Simulation summary

- Mo2IrRh in No. 123: r2SCAN meta-GGA enthalpy of formation -0.3 eV atom⁻¹
- HfMoSi2C4 in No. 156: PET-OMat-S (machine-learned potential) enthalpy of formation 0.1 eV atom⁻¹
- NaAg3HfS4 in No. 215: optB88-vdW enthalpy of formation -0.9 eV atom⁻¹
- BaSnSSe in Pmm2: MS2 (remark: doubtful: it includes the strain energy of another functional's geometry) enthalpy of formation -1.3 eV atom⁻¹
- CaRhAg in No. 74: DFT-LDA (remark: doubtful: it includes the strain energy of another functional's geometry) enthalpy of formation -0.3 eV atom⁻¹
- Ag5Si in No. 189: SOGGA11 enthalpy of formation 0.1 eV atom⁻¹
- MgHfIrTl in F-43m: RPA@r2SCAN enthalpy of formation -0.2 eV atom⁻¹
- AgGa4AlS8 in P-42m: r2SCAN meta-GGA enthalpy of formation -0.9 eV atom⁻¹
- TaTiMo4 in No. 164: HSE06 hybrid DFT (remark: doubtful: it includes the strain energy of another functional's geometry) enthalpy of formation -0.1 eV atom⁻¹
- TiMo2SiC2 in No. 194: r2SCAN meta-GGA enthalpy of formation -0.5 eV atom⁻¹
- MoAu3 in Pmmn: DFT (PBEsol) enthalpy of formation 0.3 eV atom⁻¹
- Mn2CdSi in P4/mmm: r2SCAN meta-GGA (remark: doubtful) enthalpy of formation 0.0 eV atom⁻¹